r2SCAN+D3(BJ)-ATM run on Bi1 Ge1 Te3 [P-31m], ultrathin sheet, 4 layers thick finished: m_h* (harmonic average over directions) = 0.816 m_0
r2SCAN run on Pb1 Sn1 Ta4 Ti2 [C2] finished: ΔH_f = 0.0 eV per atom
r2SCAN run on Al5 Co2 [P63/mmc], substitutional Ge impurity at the Al site (next to 10 Al and 3 Co), 1 of 20 replaced finished: substitution energy = 0.9 eV
vdW-DF2 run on As3 C1 S3 Sc8 [R-3m], substitutional Si impurity at the As site, 1 of 6 replaced finished: electronic density of states near the Fermi level (within about 0.4 eV) = 0.556 states/eV per atom
SevenNet-l3i5 (machine-learned potential) run on Ga1 La2 Rh2 [Cmce] (remark: doubtful: it relaxed to a cell whose proportions differ from the given one's by over 8%) finished: bulk modulus = 87 GPa
r2SCAN+SOC run on C1 In1 Sc1 Ti2 [P2/m], substitutional Mg impurity at the Sc site, 1 of 6 replaced finished: electronic density of states near the Fermi level (within about 0.4 eV) = 0.628 states/eV per atom
r2SCAN run on Ag3 Ca2 Cu1 Ni6 [Imm2] finished: average volume per atom = 15 Å^3/atom
PBEsol run on As1 O6 Pb1 Pt1 [P312], neutral Cu in an interstitial position, 27 atoms per supercell, pure elements as reference finished: E_f = 0.1 eV
HSEsol run on MgNi2Al [P4/mmm], (110) surface, 4.1 Å film finished: workfunction = 4.2 eV
rev-vdW-DF2 run on (11-20)-oriented C1 Hf2 Sb1 surface [R-3m], 10.1-Å-thick slab (remark: doubtful: it includes the strain energy of another functional's geometry) finished: surface energy = 1.9 J m-2
r2SCAN+SOC run on HfTa4Si3 [I4/mcm], (101) surface, 4.5 Å film (remark: doubtful: it includes the strain energy of another functional's geometry) finished: surface energy = 2.1 J m-2
HSE06 run on Ir1 K1 S2 [R-3m] finished: calculated bandgap energy = 2.3 eV
PBEsol run on O3 Si1 Zn1 [Pnc2] finished: conduction-band effective mass = 0.31 m_0
PBEsol run on Ba1 La1 N5 Ti1 Zr1 [I4/mmm] finished: ΔH_f = -1.3 eV per atom
r2SCAN run on (110)-oriented Ga1 Ni1 Pd1 Sc1 surface [F-43m], 8.7-Å-thick slab finished: surface energy = 1.3 J m-2
HSE06 run on (100)-oriented Hf2 Ni2 Sn1 surface [P42/mnm], 7.0-Å-thick slab (remark: doubtful: it includes the strain energy of another functional's geometry) finished: surface energy = 2.0 J m-2